{"formula": "clean monoclinic ZrO2(-111)", "case": "ordered monolayer of the sulfonic acid C8H18O3S (R-SO3H → RSO3* + H*, R = octyl, H* on a surface anion), coverage 4.51 molecules nm⁻², 2 per surface cell", "xc": "rev-vdW-DF2", "remark": "this kind of calculation missed its lab check", "adlayer thickness from the outermost atom of the uncoated surface to that of the adsorbates, disregarding hydrogen [Å]": 10.6}
{"formula": "beta-silicon nitride", "sg": "#176", "case": "C–Hf defect pair (C_Si–Hf_Si), q = -1, point group C1, approximately Cs", "xc": "RPBE at r²SCAN's lattice", "minimum C-N bond distance at the defect site [Å]": 1.380}
{"formula": "amorphous In-Zn-O with In:Zn = 2:1", "case": "In atom (bonded to 5 O; to 6 O without the defect; 2.66 Å from the defect) at an O vacancy (charge +2; the missing O was bonded to 1 In and 3 Zn; nearest metals Zn at 2.0 Å, Zn at 2.0 Å, Zn at 2.3 Å, In at 2.7 Å and In at 3.3 Å)", "xc": "HSE06 on r²SCAN geometries", "remark": "such values missed their lab check, which had only other elements; a learned potential made the glass", "¹¹⁵In C_Q [MHz]": -252}
{"formula": "the reaction RhCl(CO)2* → RhCl(CO)* + CO* on Rh(111) precovered with 7.9 CO per nm²", "case": "1.01 nm² cell", "xc": "harmonic transition-state theory on r²SCAN+rVV10//rev-vdW-DF2", "remark": "the same calculation in rev-vdW-DF2 missed its lab check on clean surfaces' barriers; an adsorbed state may be short-lived; the slab's lower magnetic state isn't used; may be too fast, as any rise to the separated fragments isn't counted", "log10 of the forward rate coefficient in s⁻¹ at 200 °C": 9.2, "log10 of the forward rate coefficient in s⁻¹ at 300 °C": 9.8, "log10 of the forward rate coefficient in s⁻¹ at 400 °C": 10.2}
{"formula": "glassy In2O3", "case": "O atom (bonded to 3 In; 3.82 Å from the defect) at interstitial H (charge -1; as a hydroxyl; nearest metals In at 2.6 Å, In at 2.7 Å, In at 3.0 Å, In at 3.1 Å and In at 3.2 Å)", "xc": "HSE06 on r²SCAN geometries", "remark": "such values missed their lab check; a learned potential made the glass; it may ionize in a larger cell; metals trap two of the electrons, and in HSE06 such forms are almost never as stable as charge +1; includes a lasting rearrangement of the glass", "¹⁷O NMR quadrupolar coupling parameter C_Q [MHz]": 5.25}
{"formula": "pristine Cu(111)", "case": "acetic acid adsorbed, cell footprint 0.88 nm²", "xc": "transition-state theory on r²SCAN+rVV10", "Arrhenius desorption activation energy of the intact molecule at 250 °C [eV]": 0.59, "log10 of the prefactor of molecular desorption in s⁻¹ at 250 °C": 16.1, "decadic logarithm of the molecular desorption rate constant in s⁻¹ at 150 °C": 9.0, "decadic logarithm of the molecular desorption rate constant in s⁻¹ at 250 °C": 10.4, "decadic logarithm of the molecular desorption rate constant in s⁻¹ at 350 °C": 11.3, "decadic logarithm of the molecular desorption rate constant in s⁻¹ at 450 °C": 11.9}
{"formula": "splitting of chemisorbed CHNH into adsorbed HCN and a hydrogen adatom on Al-terminated Al3Ta(110)", "xc": "rev-vdW-DF2", "dTS(N-H), breaking bond [Å]": 1.62, "magnitude of the imaginary frequency at the transition state in the rigid-slab approximation [cm⁻¹]": 704, "ΔE_ZPE‡ for the forward reaction [eV]": -0.21}
{"formula": "wurtzite AlN(0001) film sandwiched between two Ta(110) electrodes under short-circuit boundary conditions", "case": "film: 8 cation layers, single domain, electrodes: BCC Ta strained to film, interfaces: abrupt", "xc": "HSE06 band edges on the r²SCAN+rVV10 line-up", "remark": "this method missed its lab check", "φBn at the interface where P points from the electrode into the film [eV]": 2.16, "φBn at the interface where P points from the film into the electrode [eV]": 2.83, "Schottky barrier for holes ΦBp (P away from the contact) [eV]": 3.53, "hole Schottky barrier height with polarization pointing toward the interface [eV]": 2.86}
{"formula": "aqueous cleavage of the B-O bond of B(OH)2-OPO(OH)2 (a cluster model of borophosphosilicate glass) by HF with H3O⁺", "case": "reactants plus 3 explicit H2O, preformed etchant complex conc. 1 M, associative mechanism", "xc": "r²SCAN-D4/SMD//B3LYP-D4", "remark": "this method missed its lab check", "effective activation Gibbs energy at 25 °C (maximum rise above the lowest preceding minimum, reactants included) [kJ/mol]": 29.7, "log₁₀(k_TST/s⁻¹) per bond (25 °C, [preassociated etchant] = 1 M)": 7.6}
{"formula": "HZO", "sg": "#2", "case": "Gd replacing Zr (Gd_Zr), chemically ordered alloy", "xc": "r²SCAN with HSE06 band edges + a polaron self-interaction correction", "remark": "a charge may not be stable; such peaks were too low in GaN; this method missed its lab check on levels", "luminescence peak if a centre of charge 0 captures an electron radiatively [eV]": 3.56}
{"formula": "gaseous Zn(NEtMe)2", "case": "name: bis(ethylmethylamido)zinc", "xc": "binary-encounter-Bethe (BEB) theory on Hartree-Fock orbitals with an ωB97M-V threshold", "remark": "not checked against measurements", "kiz (Maxwellian, Te = 2 eV) [m³/s]": 1.2e-15, "kiz (Maxwellian, Te = 3 eV) [m³/s]": 6.6e-15, "kiz (Maxwellian, Te = 5 eV) [m³/s]": 3.5e-14, "kiz (Maxwellian, Te = 10 eV) [m³/s]": 1.7e-13}
{"formula": "the gas-phase dissociative ionization e⁻ + SiHEt3 → SiEt3 + H⁺ + 2 e⁻", "xc": "r²SCAN-D4//ωB97X-D3(BJ)", "remark": "not checked against measurements", "Eth (thermochemical, 0 K) [eV]": 17.41}
{"formula": "tetragonal (P4mm) KNbO3(001) sandwiched between short-circuited Pd(001) electrodes", "case": "17 cation planes thick, ending in KO, fcc Pd strained to fit the film, abrupt single-domain model, at the interface that the polarization points toward", "xc": "r²SCAN+rVV10", "remark": "not checked against measurements", "interfacial O–Pd contact density (O in the film, Pd in the electrode) [per nm²]": 6.3, "minimum d(O–Pd) across the interface (film O, electrode Pd) [Å]": 2.18, "mean interfacial bond length between film O and electrode Pd [Å]": 2.18, "interfacial K–Pd contact density (K in the film, Pd in the electrode) [per nm²]": 31.7, "minimum d(K–Pd) across the interface (film K, electrode Pd) [Å]": 2.74, "mean interfacial bond length between film K and electrode Pd [Å]": 3.47}
{"formula": "the gas-phase reaction CH3CCC(CH3)O → CH3CCCO + CH3", "xc": "a collision-limit estimate on ωB97M(2)//PBE0-D3(BJ) with Lindemann falloff", "remark": "not checked against measurements", "log k upper limit (base 10, k in s⁻¹) at 300 °C and 100 Pa N2": -14.8}
{"formula": "amorphous InGaZnO4 surface at a coverage of 6.9 OH per nm²", "case": "Cl atom (bonded to Si; accepting 2 H bonds from O; one of 2 alike) of intact adsorbed Si2Cl6, areal coverage of 0.86 per square nanometer", "xc": "PBEsol ΔSCF on r²SCAN+rVV10 geometries", "remark": "not checked against measurements; one small patch, and a learned potential made the glass; the surface is metastable, as it has a lower form; at best metastable, as a reacted form is lower; a bond of the surface opens", "Cl 2p3/2 XPS chemical shift referenced to the Cl atom bonded to Si in the free Si2Cl6 molecule [eV]": -3.05}
{"formula": "Mo(NMe2)4 adsorbed on hydroxylated anatase TiO2(001), with 4.7 terminal OH per nm²", "case": "adsorbed as the whole molecule, 0.78 per square nanometre", "xc": "r²SCAN+rVV10", "remark": "not checked against measurements; the gap nearly closes, so it's sensitive to the cell and method; the real surface's reconstruction is left out", "E_slab+ads − E_slab − E_ads,free [eV]": -1.44}
{"formula": "zinc-blende GeSi", "sg": "F-43m", "case": "Er on Si's site, ordered model, charge +1, Er relaxed off the site, no free-carrier scattering", "xc": "HSE06 (partly with r²SCAN force constants) + T-matrix and Boltzmann transport", "remark": "the same calculation in r2SCAN missed its lab check on dopants that give free carriers; rough, as it's largely extrapolated to long waves; rough, as its electronic state depends on the k-points; the real, disordered material conducts heat much less well", "phonon thermal conductivity at 300 K and a defect density of 1 × 10²¹ cm⁻³ [W/m-K]": 8.38}
{"formula": "amorphous Ga-Zn oxide (Ga:Zn = 1:1)", "case": "O atom (bonded to 2 Ga and 1 Zn; 3.73 Å from the defect) at an O vacancy holding one H (charge -1; as H on metal; the missing O was bonded to 2 Ga and 1 Zn; nearest metals Ga at 1.9 Å, Zn at 1.9 Å, Ga at 2.4 Å, Zn at 3.2 Å and Ga at 3.3 Å)", "xc": "r²SCAN", "remark": "such values missed their lab check; a learned potential made the glass; metals trap two of the electrons, and in HSE06 such forms are almost never as stable as charge +1", "¹⁷O NMR quadrupolar coupling parameter C_Q [MHz]": 5.73, "quadrupolar asymmetry parameter ηQ": 0.36}
{"formula": "a-Al2O3 with a surface OH coverage of 7.2 per nm²", "case": "reaction Mo(C6H6)2 → Mo(C6H6)* + C6H6 at a full inhibitor layer of acetylacetone (enol) (bound by Hacac + OH* → C5H7O2* + H2O; 3.6 per nm²), less one molecule per cell,, cell footprint 1.11 nm²", "xc": "optB88-vdW//r²SCAN+rVV10", "remark": "not checked against measurements; a structure isn't fully relaxed; one patch of a glass that a learned potential made; the slab has a lower form", "overall energy change of reaction from isolated reactants to isolated products [eV]": 1.69}
{"formula": "FeB-type hafnium monosilicide", "case": "single-crystalline, (001) top surface, in-plane current with I ⟂ [010], specularity parameter p = 0 at all surfaces", "xc": "r²SCAN + a Boltzmann size-effect model", "remark": "not checked against measurements; its bulk resistivity comes from a calculation that missed its lab check", "line resistivity at 295 K (5 nm CD, aspect ratio 1) [micro-ohm cm]": 84.3, "line resistivity at 295 K (10 nm CD, aspect ratio 1) [micro-ohm cm]": 51.3, "line resistivity at 295 K (20 nm CD, aspect ratio 1) [micro-ohm cm]": 34.4}
{"formula": "H atom loss from gaseous C3H6 to form CH3CHCH", "case": "parent molecule: propene", "xc": "r²SCAN-D4//ωB97X-D3(BJ)", "remark": "not checked against measurements", "bond dissociation energy at 0 K [eV]": 4.51}
{"formula": "bridged organosilica glass (SiCOH) with 25% CH2 and 75% O bridges (simulated as Si32C16O48H32)", "case": "one H2 molecule, lowest-energy interstitial site of one cell, centre 2.77 Å from the nearest pristine host atom, shortest nonbonded contact H···H 2.72 Å", "xc": "r²SCAN+rVV10", "remark": "not checked against measurements; the glass is a bond-switching model", "gas insertion energy E_ins (w.r.t. the free gas, negative for binding) [eV]": -0.12, "change in zero-point energy on dissolution [eV]": 0.05}
{"formula": "3C polytype of SiC (F-43m) with arsenic substituting for 6.25% of the carbon at a dopant density of 3.0×10²¹ cm⁻³", "case": "periodic charge-neutral doping, pristine r2SCAN lattice constants, SOC not included", "xc": "LAK on r²SCAN geometries", "remark": "the same calculation in HSE06 missed its lab check; the Fermi level is uncertain", "EF relative to the VB edge [eV]": 2.436}
{"formula": "bulk MgCl2 crystal", "sg": "R-3m", "case": "etch reaction MgCl2(s) + 2 CH4(g) → Mg(CH3)2(g) + 2 HCl(g)", "xc": "HSE06-D3(BJ)//r²SCAN+rVV10", "remark": "only r2SCAN+rVV10 has a lab check's verdict", "total reaction energy per atom removed [eV]": 7.32}